DFT results

ordered In0.25Al0.75As (P-43m), indium-site iridium (Ir_In), alloy with ordered site occupancies / DD-RSH-CAM / closest iridium–arsenic distance, charge state -1: 2.45 angstrom / off-centre displacement of the Ir atom at charge -1: 0.00 angstrom / closest iridium–arsenic distance, charge state -2: 2.41 angstrom / off-centre displacement of the Ir atom at charge -2: 0.21 angstrom